DFT results

Compound	Theory	Remark	ΔE_el for the reaction [eV]	Gibbs free energy of reaction at 200 °C and 1 bar partial pressure of each gas [eV]	Gibbs free energy of reaction at 300 °C and 1 bar partial pressure of each gas [eV]	Gibbs free energy of reaction at 400 °C and 1 bar partial pressure of each gas [eV]
reaction NiCp2(g) + 5/16 (CH3)3CNH2(g) → Ni(s) + 35/16 CpH(g) + 5/16 HCN(g)	r²SCAN+rVV10//rev-vdW-DF2	this method missed its lab check, putting depositions too far uphill	0.93	-0.04	-0.22	-0.40